Computed values

Crystal & Space group & Case & Method & Remark & Result \\
\hline
Mg2CaP2O8 & R-3, rhombohedral & - & GGA-PBEsol & - & lowest ω_opt(Γ) (< 0 if imaginary) -70.41 cm-1; ε∞ (isotropic average) 3.018; n∞ (orientational average) 1.737; birefringence Δn (ne − no) -0.004 \\
AuMoTa & Cmmm, orthorhombic & - & GGA-PBEsol & doubtful: the cell and its end members may not have kept one structure & excess enthalpy over a mechanical mixture of Fmmm Ta2Au and Fmmm Mo2Au -83.43 meV atom⁻¹ \\
SnCd3S2Te2 & P3m1, trigonal & P = 6 GPa & PET-MAD-S 1.6 (machine-learned potential) & - & volume 28.1 Å3/atom \\
Ga4BP4Sb & R3m & at 9 GPa & GGA-PBEsol & - & volume 18.1 Å3/atom \\
WHfNbO6 & P1 & on the lattice of WHfTiO6 & HSE06 hybrid DFT & - & density of states N(E) averaged over approximately EF ± 0.2 eV 0.218 states/eV per atom \\
Hf2TiSe3Te3 & P3m1 & +4.5% uniaxial strain along [11-20], other dimensions held & rVV10 & without LO-TO splitting & highest optical phonon frequency at Γ 231 cm-1 \\
InTlCaCl4 & Cm, monoclinic & - & r2SCAN+rVV10+SOC & - & hole effective mass (harmonic mean over directions) 1.804 m₀ \\
Cd6SeS3Te2 & C2 & - & GGA-PBEsol & - & hole effective mass (harmonic mean over directions) 0.166 m₀; Hill-averaged shear modulus GH 15.44 GPa; polycrystalline Young's modulus (Hill) 42.13 GPa; Γ-point frequency of the computational cell's topmost phonon branch 265.6 cm-1; excess enthalpy over a mechanical mixture of I-4m2 Cd3Se2Te and I-4m2 Cd3S2Te 1.120 meV atom⁻¹; Hill-averaged Poisson ratio 0.365 \\
Si2MoWO10 & P-1, triclinic & - & SevenNet-0 (machine-learned potential) & - & Hill-averaged shear modulus GH 41.97 GPa; polycrystalline Young's modulus (Hill) 104.6 GPa; Γ-point frequency of the computational cell's topmost phonon branch 1073 cm-1; Hill-averaged Poisson ratio 0.246; polycrystalline P-wave velocity 5.307 km/s; aggregate shear-wave velocity VS 3.078 km/s \\
V10NbTa & C2/m, monoclinic & - & PET-OMat-S (machine-learned potential) & - & Hill-averaged shear modulus GH 16.36 GPa; polycrystalline Young's modulus (Hill) 47.49 GPa; Γ-point frequency of the computational cell's topmost phonon branch 255.0 cm-1; excess enthalpy over a mechanical mixture of P-3m1 NbV5 and P-3m1 TaV5 0.011 meV atom⁻¹; Hill-averaged Poisson ratio 0.452; polycrystalline P-wave velocity 4.946 km/s \\
Mn3HgSTe3 & Amm2, orthorhombic & - & GGA-PBEsol & not the ground state; without LO-TO splitting & highest optical phonon frequency at Γ 301 cm-1 \\
BiP3S2Te4 & R3m & - & HSE06+D3(BJ) & - & volume 23.0 Å3/atom \\